{"formula": "Pt3RhIr2Ti2", "sg": "Fmmm", "xc": "HSE06", "formation energy per atom [eV per atom]": -0.9}
{"formula": "Cd5MgS4Te2", "sg": "Cm", "xc": "HSE06", "formation energy per atom [eV per atom]": -0.8}